DFT results

## W in fcc Rh at the Σ = 11 symmetric tilt boundary, GB plane (113), rotation axis [1-10], X_Rh substitutional at the GB, distance to GB plane 1.3 Å, one X atom per 0.84 nm²
r2SCAN results
remark: this method missed its lab check
energy change on moving the solute from a substitutional site in bulk Rh to the segregation site: 0.01 eV